Calculated properties

formula; space group; functional; interband part of Im ε(ω) at a photon energy of 3 eV; interband part of Im ε(ω) at a photon energy of 5 eV
La2AuGa7; P4mm; DFT (r2SCAN); 17; 6.7
Bi2Te; I41/amd; r2SCAN+rVV10; 14; 4.5